First-principles data

We ran DFT-PBEsol on the band of the symmetric C-H stretch of CH3 bonded to C (one mode per cell) at the reacting site after the step O-H* + Si(nPr)(OMe)3 → O-Si(nPr)(OMe)2* + MeOH on amorphous SiO$_{2}$ surface model (OH coverage = 4.1 nm⁻²) (cell area 1.5 nm²) (remark: not checked against measurements; one small patch, and a learned potential made the glass; the product may have lower forms; rough, from few k-points) and found that its infrared intensity (per cell, summed over both in-plane directions) is 21 km/mol.
We ran DFT-PBEsol on the band of the bend of SiH bonded to three Si (16 modes per cell) on Si(100)-(2×1) with the dangling bond of each dimer atom saturated by H (cell area 1.2 nm²) (remark: not checked against measurements; rough, from few k-points) and found that its infrared intensity (per cell, summed over both in-plane directions) is 4700 km/mol.